DFT results

When HfAg (P21/m) is calculated with HSE06 hybrid DFT (remark: without LO-TO splitting), the ω_max(Γ) is 182 cm-1.

When cubic ZrAgCu₄ (F4̄3m) is calculated with vdW-DF-C09, the volume is 13.6 Å3/atom.

When monoclinic SrZn₂Cl₆ (C2/m) is calculated with DFT (PBEsol) (remark: doubtful), the harmonic mean of the directional hole effective masses is 1.950 mₑ.

We ran PET-MAD-S 1.6 (machine-learned potential) on hexagonal LaPtSn (P6̄m2) and found that its maximum zone-centre vibrational frequency of the computational cell is 180.2 cm-1.

We ran r2SCAN meta-GGA on tetragonal Sr₂PdAuN (P4/mmm) and found that its volume is 22.4 Å3/atom.

We ran DFT-LDA on RbLiTe (P4/nmm) (remark: doubtful: it includes the strain energy of another functional's geometry) and found that its heat of formation is -1.16 eV/atom.

When rhombohedral CuSiO₃ (R3̄) is calculated with DFT (PBEsol), the volume is 8.9 Å3/atom.

When tetragonal RhAg₂Zn₄ (I4/mmm) is calculated with DFT (PBEsol), the heat of formation is -0.14 eV/atom.